Calculated properties

B2GP-PLYP-D3(BJ)//ωB97X-D3(BJ) gives the gas-phase electron-impact dissociative ionization MoH2F2 + e⁻ → F⁺ + MoH2F + 2e⁻ (remark: not checked against measurements; a ground state's spin is unsure) a thermochemical onset at 0 K of 22.75 eV.
PBE0-D3(BJ)//ωB97X-D3(BJ) predicts that the electron-induced heterolytic cleavage SiCl(OH)3 → Si(OH)3⁺ + Cl⁻ in the gas phase (remark: not checked against measurements) has a thermochemical onset at 0 K of 8.26 eV.
r²SCAN-D4//ωB97X-D3(BJ) predicts that the gas-phase EI fragmentation MgH(OH) + e⁻ → [Mg(OH)]⁺ + H + 2e⁻ (remark: not checked against measurements) has a thermochemical onset at 0 K of 10.31 eV.
PBE0-D3(BJ)//ωB97X-D3(BJ) predicts that the gas-phase dissociative electron attachment e⁻ + 2-C4F8 → CF3CFCF + CF3⁻ (parent molecule: (E)-octafluoro-2-butene) (remark: not checked against measurements) has a thermochemical onset at 0 K of 2.73 eV.
B2GP-PLYP-D3(BJ)//ωB97X-D3(BJ) predicts that the electron-induced heterolytic cleavage SiHClBr2 → SiClBr2⁺ + H⁻ in the gas phase (remark: not checked against measurements) has a thermochemical onset at 0 K of 10.82 eV.
B2GP-PLYP-D3(BJ)//ωB97X-D3(BJ) predicts that the gas-phase dissociative electron attachment e⁻ + Si(nBu)Cl2 → SiCl2 + nBu⁻ (remark: not checked against measurements) has a thermochemical onset at 0 K of 2.07 eV.
ωB97M-V//ωB97X-D3(BJ) gives the gas-phase dissociative ionization e⁻ + WCl4Br → WCl4 + Br⁺ + 2 e⁻ (remark: not checked against measurements) a thermochemical onset at 0 K of 13.64 eV.
PBE0-D3(BJ)//ωB97X-D3(BJ) gives the gas-phase dissociative ionization e⁻ + PMe2 → PMe + CH3⁺ + 2 e⁻ (remark: not checked against measurements) a thermochemical onset at 0 K of 12.87 eV.
ωB97M-V//ωB97X-D3(BJ) gives the gas-phase dissociative ionization e⁻ + WO2Cl → WOCl⁺ + O + 2 e⁻ (remark: not checked against measurements) a thermochemical onset at 0 K of 15.52 eV.
CCSD(T)//ωB97X-D3(BJ) gives the electron-induced heterolytic cleavage CFBr2 → CBr2⁺ + F⁻ in the gas phase (remark: not checked against measurements) a thermochemical onset at 0 K of 9.62 eV.
B2GP-PLYP-D3(BJ)//ωB97X-D3(BJ) predicts that the reaction InH3(g) + e⁻ → InH2(g) + H⁻(g) (remark: not checked against measurements) has a thermochemical onset at 0 K of 2.44 eV.
r²SCAN-D4//ωB97X-D3(BJ) gives the gas-phase dissociative electron attachment e⁻ + MoCl(OH) → MoCl + OH⁻ (remark: not checked against measurements) a thermochemical onset at 0 K of 2.39 eV.
ωB97M-V//ωB97X-D3(BJ) gives the gas-phase dissociative electron attachment e⁻ + As(tBu)Cl2 → AsCl2⁻ + tBu (remark: not checked against measurements; a ground state's spin is unsure) a thermochemical onset at 0 K of 0.71 eV.
CCSD(T)//ωB97X-D3(BJ) gives the gas-phase dissociative electron attachment e⁻ + InMe(OMe) → InMe + OCH3⁻ (remark: not checked against measurements) a thermochemical onset at 0 K of 0.32 eV.
ωB97M-V//ωB97X-D3(BJ) predicts that the gas-phase DI process e⁻ + Sn(NH2)3 → 2e⁻ + Sn(NH2)2⁺ + NH2 (remark: not checked against measurements) has a thermochemical onset at 0 K of 9.71 eV.
CCSD(T)//ωB97X-D3(BJ) predicts that the electron-induced heterolytic cleavage TaCl2 → TaCl⁺ + Cl⁻ in the gas phase (remark: not checked against measurements; a ground state's spin is unsure) has a thermochemical onset at 0 K of 9.03 eV.
ωB97M-V//ωB97X-D3(BJ) gives the reaction TiFCl(g) + e⁻ → TiF(g) + Cl⁻(g) (remark: not checked against measurements) a thermochemical onset at 0 K of 1.38 eV.
PBE0-D3(BJ)//ωB97X-D3(BJ) gives the gas-phase ion-pair formation e⁻ + GeMeF3 → GeF3⁻ + CH3⁺ + e⁻ (remark: not checked against measurements) a thermochemical onset at 0 K of 9.91 eV.
r²SCAN-D4//ωB97X-D3(BJ) gives the gas-phase ion-pair formation e⁻ + Ta(NtBu)H3 → Ta(NtBu)H2⁺ + H⁻ + e⁻ (remark: not checked against measurements) a thermochemical onset at 0 K of 9.63 eV.
B2GP-PLYP-D3(BJ)//ωB97X-D3(BJ) gives the gas-phase EI fragmentation CF2ICF2I + e⁻ → [CF2ICFI]⁺ + F + 2e⁻ (parent molecule: tetrafluoro-1,2-diiodoethane) (remark: this method's mean absolute error is over its lab check's limit) a thermochemical onset at 0 K of 12.75 eV.
r²SCAN-D4//ωB97X-D3(BJ) predicts that the gas-phase dissociative electron attachment e⁻ + CrOF → CrF⁻ + O (remark: not checked against measurements) has a thermochemical onset at 0 K of 4.71 eV.
r²SCAN-D4//ωB97X-D3(BJ) predicts that the gas-phase dissociative electron attachment e⁻ + GeH(OMe) → GeH + OCH3⁻ (remark: not checked against measurements) has a thermochemical onset at 0 K of 2.24 eV.
r²SCAN-D4//ωB97X-D3(BJ) gives the gas-phase dissociative electron attachment e⁻ + CuCp(PH3) → Cu(PH3) + Cp⁻ (remark: not checked against measurements) a thermochemical onset at 0 K of 1.94 eV.
ωB97M-V//ωB97X-D3(BJ) gives the gas-phase dissociative ionization e⁻ + GaMeBr2 → GaBr2 + CH3⁺ + 2 e⁻ (remark: not checked against measurements) a thermochemical onset at 0 K of 12.84 eV.